DFT results

compound & symmetry & functional & result & measured \\
\hline
orthorhombic CsNpOsO$_6$ & #74 & r²SCAN & occupation n_5p per Cs atom 5.9; band center ε_5p − E$_{VBM}$ of occupied Cs states -7.88 eV; occupation n_6d per Np atom 1.6; band center ε_6d − E$_{VBM}$ of occupied Np states -4.68 eV; occupation n_5f per Np atom 3.6; band center ε_5f − E$_{VBM}$ of occupied Np states -2.43 eV & - \\
tetragonal Y$_4$CON$_2$ & #139 & r²SCAN & G 119 GPa; Young's modulus 284 GPa; Poisson's ratio 0.19; mass per unit volume 5.72 g cm⁻³; modulus of hydrostatic compression 155 GPa; universal anisotropy factor A$_U$ 0.00 & - \\
hexagonal V$_4$AlC$_2$P & #187 & r²SCAN & average V Bader charge 1.20 e; average Al Bader charge -0.26 e; average C Bader charge -1.75 e; average P Bader charge -1.06 e & - \\
apatite-type NaSr$_3$Gd(PO$_4$)$_3$F & - & r²SCAN & electron density-of-states effective mass 39 m0; electron effective density of states (Nc) at room temperature 6.2e+21 per cm³; energy of the next same-spin conduction band above the lowest conduction band 0.00 eV; energy distance to the bottom of the conduction band of opposite spin 1.23 eV; hole effective mass m$_h$* 13 m0; density-of-states mass m$_d$* for holes 15 m0 & - \\
TaMo2B2 & P4/mbm & r²SCAN & volume per atom 12 Å3/atom & - \\
MnAu2Zn6 & C2/m & r²SCAN & occupation n_3d per Mn atom 5.7; normalized first moment of the occupied Mn 3d projected density of states about E$_F$ -3.36 eV; occupation n_5d per Au atom 9.7; normalized first moment of the occupied Au 5d projected density of states about E$_F$ -5.43 eV; occupation n_3d per Zn atom 10; normalized first moment of the occupied Zn 3d projected density of states about E$_F$ -7.91 eV & - \\
CeBr2Cl & P21/m & r²SCAN+U & average Ce Bader charge 2.05 e; average Br Bader charge -0.67 e; average Cl Bader charge -0.72 e & - \\
tetragonal Ti$_3$Au$_4$Sn$_4$ & #121 & r²SCAN & bulk modulus B 106 GPa & - \\
tetragonal WCo$_3$ & #139 & r²SCAN & ΔE$_f$ 0.1 eV per atom & - \\
tetragonal CaLaBi & #139 & r²SCAN+rVV10 & 450 nm reflectance 39 %; 550 nm reflectance 36 %; 633 nm reflectance 31 %; 650 nm reflectance 30 % & - \\
orthorhombic RbNa$_2$NpO$_5$ & #71 & r²SCAN & occupation n_4p per Rb atom 5.9; band center ε_4p − E$_{VBM}$ of occupied Rb states -9.49 eV; occupation n_6d per Np atom 1.8; band center ε_6d − E$_{VBM}$ of occupied Np states -3.33 eV; occupation n_5f per Np atom 3.6; band center ε_5f − E$_{VBM}$ of occupied Np states -2.08 eV & - \\
rhombohedral Ti$_3$TeS$_8$ & #166 & HSE06 & calculated band gap 1.0 eV & - \\
trigonal S & #152 & r²SCAN+rVV10 & effective mass of holes in the a–b plane 0.95 m0; m$_h$* along c 0.83 m0 & - \\
V6Mn5Fe & Immm & r²SCAN & mean Bader basin volume V$_{Bader}$ of V 11.6 Å^3; mean Bader basin volume V$_{Bader}$ of Mn 14.9 Å^3; mean Bader basin volume V$_{Bader}$ of Fe 15.2 Å^3 & - \\
YAuSnTe3 & P21/m & HSE06 & calculated band gap 1.0 eV & - \\
cubic V$_3$Al$_2$C & #213 & r²SCAN & single-crystal elastic constant C11 352 GPa; single-crystal elastic constant C12 124 GPa; single-crystal elastic constant C44 143 GPa & - \\
triclinic Rb$_3$Ag$_2$HAs$_4$O$_{14}$ & #2 & r²SCAN & separation of the two highest valence bands in the VBM spin channel 0.00 eV & - \\
tetragonal Rb$_2$PbI$_2$Br$_2$ & #139 & r²SCAN+rVV10 shifted to the HSE06 gap & static index of refraction (electronic only) 1.97; ε$_{inf}$ 3.88; n(589 nm) 2.11; birefringence in the long-wavelength limit 0.022; birefringence (λ = 589 nm) 0.021; direct optical absorption onset E$_{onset}$ at 1 μm⁻¹ 2.64 eV & - \\
tetragonal SrAu$_2$Te$_2$ & #141 & r²SCAN+rVV10 & E_above_hull 125 meV/atom; cohesive energy 3.64 eV per atom; mass per unit volume 7.82 g cm⁻³; E$_{form}$ (SOC) -0.694 eV per atom & - \\
CoPO4 & I-4 & r²SCAN+U & V$_{zz}$ at the O nucleus 9.15 ×10²¹ V/m²; (V$_{xx}$ − V$_{yy}$)/V$_{zz}$ at the O site 0.20; size of the O NMR quadrupolar coupling C$_Q$ 5.67 MHz; highest zero-field quadrupole resonance frequency of the O nuclei 1.69 MHz & - \\
monoclinic C$_{12}$H$_{12}$N$_2$O$_2$ & #14 & r²SCAN+rVV10 & V$_{zz}$ at the O nucleus 16.2 ×10²¹ V/m²; (V$_{xx}$ − V$_{yy}$)/V$_{zz}$ at the O site 0.90; size of the O NMR quadrupolar coupling C$_Q$ 10.0 MHz; highest zero-field quadrupole resonance frequency of the O nuclei 2.69 MHz; V$_{zz}$ at the N nucleus -8.33 ×10²¹ V/m²; (V$_{xx}$ − V$_{yy}$)/V$_{zz}$ at the N site 0.23 & - \\
monoclinic Na$_2$SrP$_2$S$_6$·8H$_2$O & #15 & r²SCAN+rVV10 shifted to the HSE06 gap & 589 nm refractive index for polarization 28° off the c-axis 1.86; n (λ = 589 nm, E at 54° to a) 1.91; n$_b$(589 nm) 1.91 & - \\
orthorhombic PbSnS$_2$ & #26 & r²SCAN+rVV10 & calculated E$_g$ (direct) 1.35 eV; bandgap calculated with spin–orbit coupling (SOC) 0.62 eV & PbSnS2 (Pnma): optical gap = 1.05 eV \\
monoclinic MgGa$_2$Al$_6$ & #12 & r²SCAN & ħω_p 9.16 eV; r.m.s. Fermi speed 12.3 ×10⁵ m/s; product of electrical resistivity ρ and carrier mean free path λ 7.68 ×10⁻¹⁶ Ω m²; smallest principal plasma frequency 8.80 eV; ω$_p$,max 9.63 eV; resistivity scaling figure of merit ρλ for the best axis 6.98 ×10⁻¹⁶ Ω m² & - \\